SnS-type single-layer PbGeSSe (top sublayer Ge + Se, bottom sublayer Pb + S), relaxed from a polar start by DFT (r2SCAN) (remark: not checked against measurements) → valence band edge referenced to the upper vacuum level -5.144 eV, conduction-band minimum (CBM) measured from the upper-surface vacuum level -3.743 eV
single layer of NbOI$_2$-type NbOI$_2$, +2% strain along the halogen-bridge axis with the chain axis fixed, relaxed starting from the polar phase by PBEsol with spin-orbit coupling (remark: not checked against measurements) → E$_{VBM}$(Γ) − E$_{vac}$ (top side) -5.167 eV, Γ-point CB edge position vs. top vacuum level -4.591 eV
a bilayer of boron phosphide on WSSe (Se-W-S from the bottom) in AbA Ba stacking, sites lettered from the bottom, anions in capitals, strained to a common lattice by r2SCAN+rVV10 (remark: not checked against measurements) → E$_v$(K) vs. top-surface vacuum level -5.366 eV, layer-resolved VBM weight (layer 1, numbered bottom to top) 1 %, layer-resolved VBM weight (layer 2, numbered bottom to top) 99 %, energy of the conduction band bottom at K with the top-side vacuum level set to zero -4.213 eV, fraction of the CBM state localized on layer 1 from the bottom 5 %, fraction of the CBM state localized on layer 2 from the bottom 95 %
PtSSe (Se/Pt/S, bottom to top) atop monolayer PtS$_2$, AbC BaC stacking, registry given bottom first, anions in caps, strained to a shared lattice constant a by DFT (LDA) (remark: not checked against measurements) → valence band edge referenced to the upper vacuum level -6.254 eV, conduction-band minimum (CBM) measured from the upper-surface vacuum level -5.448 eV
SnSSe (S/Sn/Se, bottom to top) atop monolayer SnS$_2$, AbC BaC stacking, registry given bottom first, anions in caps, strained to a shared lattice constant a by r2SCAN+rVV10 (remark: not checked against measurements) → E$_{VBM}$(Γ) − E$_{vac}$ (top side) -6.231 eV, layer-resolved VBM weight (layer 1, numbered bottom to top) 0.00 %, layer-resolved VBM weight (layer 2, numbered bottom to top) 100 %, CBM at M vs. vacuum (top surface) -5.034 eV, fraction of the CBM state localized on layer 1 from the bottom 41 %, fraction of the CBM state localized on layer 2 from the bottom 59 %
parallel bilayer of H-WTe2 on SnS2 in AbC AbA stacking, registry given bottom first, anions in caps, strained to a shared lattice constant a by rev-vdW-DF2 with spin-orbit coupling (remark: not checked against measurements; rough, as the gap is nearly or fully closed) → E$_v$(K) vs. top-surface vacuum level -4.691 eV, layer-resolved VBM weight (layer 1, numbered bottom to top) 1 %, layer-resolved VBM weight (layer 2, numbered bottom to top) 99 %, CBM at M vs. vacuum (top surface) -4.844 eV, fraction of the CBM state localized on layer 1 from the bottom 88 %, fraction of the CBM state localized on layer 2 from the bottom 12 %
ZrSSe (S/Zr/Se, bottom to top) atop monolayer SnS$_2$, AbC AcB stacking, registry given bottom first, anions in caps, strained to a shared lattice constant a by r2SCAN+rVV10 (remark: not checked against measurements) → E$_{VBM}$(Γ) − E$_{vac}$ (top side) -6.162 eV, layer-resolved VBM weight (layer 1, numbered bottom to top) 0.00 %, layer-resolved VBM weight (layer 2, numbered bottom to top) 100 %, CBM at M vs. vacuum (top surface) -5.377 eV, fraction of the CBM state localized on layer 1 from the bottom 45 %, fraction of the CBM state localized on layer 2 from the bottom 55 %
a bilayer of WSiGeN4 (N-Si-N-W-N-Ge-N from the bottom) on WSi2N4 in AbBcBbA BaAcAaB stacking, sites lettered from the bottom, anions in capitals, strained to a common lattice by DFT (LDA) (remark: not checked against measurements) → valence band edge referenced to the upper vacuum level -5.746 eV, conduction-band minimum (CBM) measured from the upper-surface vacuum level -3.947 eV
α-In$_2$Se$_3$-type Ga$_2$SSe$_2$ monolayer ordered Se-Ga-S-Ga-Se upward, initialized polar with the tetrahedrally coordinated metal underneath the octahedrally coordinated one, then relaxed by r2SCAN+rVV10 (remark: not checked against measurements) → VBM vs. upper vacuum level (at 0.08 of Γ→M) -6.579 eV, CBM at M vs. vacuum (top surface) -4.807 eV
boron phosphide stacked AbA Ba on MoSSe whose S, Mo and Se planes run from the bottom up, registry given bottom first, anions in caps, strained to a shared lattice constant a by optB86b-vdW (remark: not checked against measurements) → valence band edge referenced to the upper vacuum level -5.325 eV, conduction-band minimum (CBM) measured from the upper-surface vacuum level -4.363 eV
bilayer of H-WSeTe (Te-W-Se from the bottom) on H-WSeTe (Se-W-Te from the bottom) in AbA BcB stacking, anion positions in capital letters, lowest atomic plane first by rev-vdW-DF2 with spin-orbit coupling (remark: not checked against measurements) → E$_v$(K) vs. top-surface vacuum level -5.261 eV, layer-resolved VBM weight (layer 1, numbered bottom to top) 3 %, layer-resolved VBM weight (layer 2, numbered bottom to top) 97 %, energy of the conduction band bottom at 0.58 of the Γ-to-K line with the top-side vacuum level set to zero -4.333 eV, fraction of the CBM state localized on layer 1 from the bottom 61 %, fraction of the CBM state localized on layer 2 from the bottom 39 %
a bilayer of GaSe-type In2SSe (Se-In-In-S from the bottom) on GaSe-type In2SSe (S-In-In-Se from the bottom) in AbbA CbbC stacking, sites lettered from the bottom, anions in capitals by r2SCAN+rVV10 (remark: not checked against measurements) → energy of the top of the valence band measured from the vacuum level on the upper side, at 0.22 of the distance from Γ to K -6.229 eV, layer-resolved VBM weight (layer 1, numbered bottom to top) 50 %, layer-resolved VBM weight (layer 2, numbered bottom to top) 50 %, Γ-point CB edge position vs. top vacuum level -4.590 eV, fraction of the CBM state localized on layer 1 from the bottom 50 %, fraction of the CBM state localized on layer 2 from the bottom 50 %
6-layer stack of BN in Ab Bc Ca Ab Bc Ab stacking, anion positions in capital letters, lowest atomic plane first by r2SCAN+rVV10 (remark: not checked against measurements) → E$_v$(K) vs. top-surface vacuum level -5.720 eV, layer-resolved VBM weight (layer 1, numbered bottom to top) 100 %, layer-resolved VBM weight (layer 2, numbered bottom to top) 0.00 %, layer-resolved VBM weight (layer 3, numbered bottom to top) 0.00 %, layer-resolved VBM weight (layer 4, numbered bottom to top) 0.00 %, layer-resolved VBM weight (layer 5, numbered bottom to top) 0.00 %
bilayer GaSe-type In$_2$SeTe, AbbA BaaB stacking, top layer flipped relative to the bottom one so that Te faces Te, top layer Te-In-In-Se from the bottom, anion positions in capital letters, lowest atomic plane first by rev-vdW-DF2 with spin-orbit coupling (remark: not checked against measurements) → E$_{VBM}$(Γ) − E$_{vac}$ (top side) -5.443 eV, layer-resolved VBM weight (layer 1, numbered bottom to top) 50 %, layer-resolved VBM weight (layer 2, numbered bottom to top) 50 %, Γ-point CB edge position vs. top vacuum level -4.924 eV, fraction of the CBM state localized on layer 1 from the bottom 50 %, fraction of the CBM state localized on layer 2 from the bottom 50 %
bilayer of GaSe-type Ga2SSe (Se-Ga-Ga-S from the bottom) on PtSe2 in AbC BccB stacking, registry given bottom first, anions in caps, strained to a shared lattice constant a by HSE06 on r2SCAN+rVV10 geometries (remark: not checked against measurements) → energy of the top of the valence band measured from the vacuum level on the upper side, at 0.21 of the distance from Γ to K -6.124 eV, layer-resolved VBM weight (layer 1, numbered bottom to top) 59 %, layer-resolved VBM weight (layer 2, numbered bottom to top) 41 %, conduction band minimum (CBM) relative to the top-side vacuum level, at 0.44 of the way from Γ to M -4.254 eV, fraction of the CBM state localized on layer 1 from the bottom 96 %, fraction of the CBM state localized on layer 2 from the bottom 4 %
bilayer of GaSe-type Ga2SeTe (Se-Ga-Ga-Te from the bottom) on ZrSe2 in AbC BccB stacking, registry given bottom first, anions in caps, strained to a shared lattice constant a by optB86b-vdW (remark: not checked against measurements; rough, as the gap is nearly or fully closed) → valence band edge referenced to the upper vacuum level -4.901 eV, conduction-band minimum (CBM) measured from the upper-surface vacuum level -4.860 eV